First-principles data

formula & space group & system & functional & remark & result \\
\hline
Sr2Rh2Fe & Immm & - & r2SCAN meta-GGA & not the ground state & density of electronic states g(E) within roughly 0.2 eV on either side of the Fermi level 0.591 states/eV per atom; degree of spin polarisation around E$_{F}$ -23.17 %; largest on-site spin moment 3.111 μ_B \\
WAl$_{5}$ & R32 & -1% biaxial strain in the (10-10) plane & LDA+SOC & - & density of electronic states g(E) within roughly 0.2 eV on either side of the Fermi level 0.252 states/eV per atom; strain energy per atom 2.866 meV atom⁻¹; ⟨σ$_{∥}$⟩ (tension positive) -3.119 GPa \\
Ba$_{2}$NiPtRu$_{2}$Ge$_{4}$ & P$\bar{4}$m2 & +2.25% biaxial strain in the (001) plane & optB88-vdW & - & density of electronic states g(E) within roughly 0.2 eV on either side of the Fermi level 0.456 states/eV per atom \\
PbCuPt$_{2}$O$_{6}$ & Cmmm & on the lattice of PbPdPt2O6 & LAK & - & density of electronic states g(E) within roughly 0.2 eV on either side of the Fermi level 0.616 states/eV per atom; largest on-site spin moment 0.000 μ_B \\
Zr4TiN5 & C2/m & on the lattice of Zr4TiO5 & BLYP & - & density of electronic states g(E) within roughly 0.2 eV on either side of the Fermi level 0.404 states/eV per atom \\
Mn2Ir4GaAl & P4/mmm & - & DFT-LDA & - & density of electronic states g(E) within roughly 0.2 eV on either side of the Fermi level 0.601 states/eV per atom; degree of spin polarisation around E$_{F}$ 96.89 %; Voigt–Reuss–Hill shear modulus 105.4 GPa; VRH-averaged elastic modulus E 280.0 GPa; second-order elastic constant C$_{11}$ 449.2 GPa; second-order elastic constant C$_{12}$ 132.2 GPa \\
bcc V & - & - & r2SCAN meta-GGA & - & density of electronic states g(E) within roughly 0.2 eV on either side of the Fermi level 1.695 states/eV per atom; ⟨v$_{F}$⟩ 4.110 10⁵ m/s \\
PtPd3P & C2/m & - & r2SCAN meta-GGA & - & density of electronic states g(E) within roughly 0.2 eV on either side of the Fermi level 0.405 states/eV per atom \\
InNi$_{4}$ & Immm & - & r2SCAN meta-GGA & - & density of electronic states g(E) within roughly 0.2 eV on either side of the Fermi level 0.815 states/eV per atom; degree of spin polarisation around E$_{F}$ -52.31 %; largest on-site spin moment 0.696 μ_B \\
CaIrPb2 & Cmcm & -2% biaxial strain in the (001) plane & DFT (PBEsol) & - & density of electronic states g(E) within roughly 0.2 eV on either side of the Fermi level 0.500 states/eV per atom; strain energy per atom 4.490 meV atom⁻¹; ⟨σ$_{∥}$⟩ (tension positive) -1.545 GPa \\
ZrRu$_{5}$Si$_{4}$ & P4/mmm & +3.38% shear strain between [001] and [100] & DFT (PBEsol) & - & density of electronic states g(E) within roughly 0.2 eV on either side of the Fermi level 0.396 states/eV per atom; strain energy per atom 1.838 meV atom⁻¹; τ 1.481 GPa \\
WC & P4/nmm & - & r2SCAN meta-GGA & - & density of electronic states g(E) within roughly 0.2 eV on either side of the Fermi level 0.454 states/eV per atom; ⟨v$_{F}$⟩ 7.364 10⁵ m/s \\
Sc$_{6}$Sn$_{2}$O & P$\bar{3}$m1 & - & BEEF-vdW & - & density of electronic states g(E) within roughly 0.2 eV on either side of the Fermi level 1.278 states/eV per atom \\
Zn$_{2}$In$_{2}$GaGe & P1 & - & r2SCAN meta-GGA & - & density of electronic states g(E) within roughly 0.2 eV on either side of the Fermi level 0.312 states/eV per atom \\
NiZn$_{7}$ & Fm$\bar{3}$m & -1.2% biaxial strain in the (111) plane & r2SCAN meta-GGA & - & density of electronic states g(E) within roughly 0.2 eV on either side of the Fermi level 0.238 states/eV per atom; strain energy per atom 3.094 meV atom⁻¹; ⟨σ$_{∥}$⟩ (tension positive) -2.915 GPa \\
BaCdMnZn$_{2}$As$_{2}$O$_{2}$ & I4mm & - & r2SCAN meta-GGA & - & density of electronic states g(E) within roughly 0.2 eV on either side of the Fermi level 0.112 states/eV per atom; degree of spin polarisation around E$_{F}$ 32.20 %; largest on-site spin moment 4.185 μ_B \\